Simulation summary

With r2SCAN, we obtain for the (10-10) surface of Ba3MgSi2O8 (space group P-3) (another cut) a surface energy per unit area of 0.9 J/m^2. Calculations on the Ag₉Li₃Te₂ (100) surface (space group P2₁/m, no. 11) with r2SCAN yield a work function of 4.0 eV. With r2SCAN, we obtain for B₂Ga₂MoW (space group Pmmn, no. 59) a crystallographic density Dx of 10.52 g/cm³, an energy relative to competing phases of 86 meV atom⁻¹, an E_coh of 5.51 eV/atom and a DOS(EF) of 0.21 per eV per atom. With r2SCAN, we obtain for TlInO2 (space group R-3m) a formation energy of -1.3 eV/atom. Calculations on ilmenite-type MnO₃Zn with r2SCAN+U yield a maximum atomic magnetic moment μ_max of 2.65 μB, a volume magnetization μ0M of 0.72 T and an energy of the lowest non-ferromagnetic order relative to the ferromagnetic state of 5 meV per magnetic atom. Calculations on the MgN₅PSnZn₂ (100) surface (space group P2₁, no. 4) with r2SCAN+rVV10 (remark: may be polar) yield a surface energy per unit area of 1.8 J/m^2. With r2SCAN, we obtain for MnO₅Tc (space group I4̄, no. 82) a computed minimum direct band gap of 0.11 eV. With HSEsol, we obtain for CdN₃₁Pm₃₁S (space group Cm, no. 8) a formation energy of -1.6 eV/atom. Calculations on As₃Bi₄Te (space group Pm, no. 6) with r2SCAN+rVV10 yield a volume of 29 Å³/atom. With PBEsol, we obtain for B₈Hf₅Tl₂ (space group P6̄m2, no. 187) a magnetization M of 0.0 μB per atom. With r2SCAN, we obtain for Mo₂Na₂O₇ (space group Cmce, no. 64) a crystallographic density Dx of 3.71 g/cm³, an energy relative to competing phases of -18 meV atom⁻¹ and an E_coh of 5.23 eV/atom. In experiments on it, the density is 3.53 g/cm³ (orthorhombic). With r2SCAN, we obtain for Ag3Mg6ZnAl2Te12 (space group I-42m) a crystallographic density Dx of 4.56 g/cm³, an energy relative to competing phases of 38 meV atom⁻¹, an E_coh of 2.97 eV/atom and a DOS(EF) of 0.42 per eV per atom. With r2SCAN, we obtain for Bi₄Hg₄Pt₅ (space group R3̄m, no. 166) a K0 of 88 GPa. Calculations on F₂SZr (space group Pmma, no. 51) with r2SCAN yield a clamped-ion permittivity ε∞ computed with the r2SCAN functional of 4.71. Calculations on ScIrO4 (space group P21/c) with r2SCAN yield a volume of 11 Å³/atom. With r2SCAN+rVV10, we obtain for Cd₂₈Li₃Se₃₂V (space group P4̄3m, no. 215) a magnetization M of 0.0 μB per atom. With r2SCAN, we obtain for Hf₂N₃Th (space group P3̄m1, no. 164) a crystallographic density Dx of 13.19 g/cm³, an energy relative to competing phases of 16 meV atom⁻¹, an E_coh of 7.34 eV/atom and a DOS(EF) of 0.28 per eV per atom. Calculations on a neutral O-site vacancy (V_O) in La₂NiO₆Zn (space group P2₁/c, no. 14) (O-rich) with r2SCAN+U yield a defect formation enthalpy ΔHf of 2.1 eV. Calculations on S₂Se₁₄TlV₈ (space group P2/m, no. 10) with r2SCAN yield a G of 11 GPa and a Young's modulus of 27 GPa. Calculations on As₃₀GdSe₃₂Te₁₆V (space group Cm, no. 8) with r2SCAN+rVV10 yield a crystallographic density Dx of 5.61 g/cm³, an energy relative to competing phases of 19 meV atom⁻¹ and an E_coh of 3.01 eV/atom. With HSE06, we obtain for CdZnO2 (space group I-42d) a computed minimum direct band gap of 1.48 eV, a crystallographic density Dx of 6.25 g/cm³ and an energy relative to competing phases of 30 meV atom⁻¹. With r2SCAN, we obtain for O₇Re₂ (space group P2₁/c, no. 14) a crystallographic density Dx of 5.85 g/cm³, an energy relative to competing phases of 7 meV atom⁻¹ and an E_coh of 5.52 eV/atom. In experiments on O7Re2 (P212121), the density is 6.103 g/cm³ (298 K). In experiments on O7Re2 (rhombic, P212121), the cohesive energy is 5.2299 eV per atom (0 K). With HSE06, we obtain for MnTa2O6 (space group P42/mnm) a maximum atomic magnetic moment μ_max of 4.22 μB, a volume magnetization μ0M of 0.00 T and an energy of the lowest non-ferromagnetic order relative to the ferromagnetic state of -4 meV per magnetic atom. With r2SCAN, we obtain for the Hg₂Pd₆Sb (110) surface (space group Cmmm, no. 65) a surface energy per unit area of 1.1 J/m^2.